Calculated properties

At the TASK level, a neutral Ag-on-Y antisite ($\mathrm{Ag_{Y}}$) (site 1 of 2) in NaY$_{2}$AgSe$_{4}$ (No. 10) (32-site supercell) shows a computed widest gap near the Fermi level of 2.255 eV and a computed gap between filled and empty levels of 0.000 eV.
At the r2SCAN-L level, IrAlO$_{4}$ (No. 65) shows a computed band gap of 0.00 eV.
According to LDA, a S atom occupying an I lattice site ($\mathrm{S_{I}}$) in SrHOI (No. 186) (1 of 8 replaced) has a substitution energy of 2.49 eV.
At the r²SCAN level, Y$_{4}$Cu$_{2}$ZnGa (No. 166) shows a density of states within about 0.4 eV of the Fermi level of 0.706 states/eV per atom.
According to GGA-PBEsol, CrPdAs (No. 62) (remark: without LO-TO splitting) has a highest zone-center phonon of 273 cm⁻¹.
According to HSE, Sn substituting for Ga in GaAl2BN4 (I-4) (1 in 5) has a computed widest gap near the Fermi level of 4.162 eV and a computed gap between filled and empty levels of 0.000 eV.
At the r2SCAN+D3(BJ)+SOC level, MoRh2Al (P4/mmm) shows a formation energy of -0.66 eV per atom.
At the r²SCAN level, Zr$_{3}$IrRh$_{2}$Zn$_{3}$ (No. 189) shows a density of states within about 0.2 eV of the Fermi level of 0.757 states/eV per atom.
At the GGA-PBEsol level, ordered Hf$_{0.25}$Ti$_{0.75}$N (No. 12) shows a density of states within about 0.4 eV of the Fermi level of 0.401 states/eV per atom.
According to HSE, an alpha-cristobalite BeF$_{2}$(001) slab (No. 92) (9.9 Å thick film) has a computed smallest direct gap of 8.983 eV.
According to HSEsol, a TaRhAl$_{2}$(110) slab (No. 123) (12.4 Å thick film) (remark: doubtful) has a density of states within about 0.2 eV of the Fermi level of 0.369 states/eV per atom.
At the optPBE-vdW level, Zn$_{2}$TiSnO$_{6}$ (No. 146) shows a bulk modulus of 169 GPa.
According to GGA-PBEsol, La$_{3}$GeN (No. 127) has a volume of 24.4 Å³ per atom.
At the HSE level, a FeAl$_{5}$(001) slab (No. 51) (6.9 Å thick film) shows a computed band gap of 0.00 eV.
According to optB88-vdW, a N atom occupying an O lattice site ($\mathrm{N_{O}}$) (next to 1 Mg and 3 Sn) in MgSnO$_{2}$ (No. 40) (1 of 16 replaced) has a net spin moment of the cell of 0.999 μB and a largest spin moment on one atom of 0.195 μB.
According to r2SCAN+D3(BJ)+SOC, HfPd5Cu2 (C2/m) has a density of states within about 0.4 eV of the Fermi level of 0.256 states/eV per atom.
According to WC, a HfZrO(11-20) slab (No. 156) (6.5 Å thick film) (remark: doubtful: it includes the strain energy of another functional's geometry) has a surface energy of 2.24 J/m².
According to r²SCAN, a neutral missing Cl atom ($\mathrm{v_{Cl}}$) (site 2 of 2) in Na$_{2}$LiScCl$_{6}$ (No. 146) (40-site supercell) has a mean outward shift of the defect site's first shell of neighbours of 0.102 Å and a largest shift of a host atom of 0.364 Å.
According to AM05, a neutral P-on-In antisite (site 1 of 3) in In7GaP8 (Fmm2) (32-atom cell) (remark: doubtful) has a net spin moment of the cell of 0.166 μB and a largest spin moment on one atom of 0.020 μB.
At the HSE level, cubic SnO$_{2}$ (No. 205) shows a computed widest gap near the Fermi level of 2.568 eV and a computed gap between filled and empty levels of 2.568 eV. As measured, SnO2 (rutile, P42/mnm) has a band gap of 3.7 eV.
At the r²SCAN level, a neutral missing Cu atom ($\mathrm{v_{Cu}}$) (7-fold site) in AgCu$_{8}$Se$_{6}$ (No. 148) (30-site supercell) shows a density of states within about 0.4 eV of the Fermi level of 0.600 states/eV per atom.
According to GGA-PBEsol, a Ti atom occupying a Cr lattice site ($\mathrm{Ti_{Cr}}$) (site 2 of 2) in Cu$_{2}$Cr$_{3}$TaS$_{8}$ (No. 10) (1 of 6 replaced) (remark: not the ground state) has a substitution energy of -2.25 eV.
At the LDA level, a Pb atom occupying an Ag lattice site ($\mathrm{Pb_{Ag}}$) in Ba$_{2}$AgZn$_{4}$Al$_{3}$ (No. 115) (1 of 4 replaced) (remark: doubtful: it includes the strain energy of another functional's geometry) shows a substitution energy of -0.23 eV.
According to r²SCAN, a Nb atom occupying a Hf lattice site ($\mathrm{Nb_{Hf}}$) in ScHfZr$_{6}$ (No. 38) (1 of 4 replaced) has a substitution energy of 0.55 eV.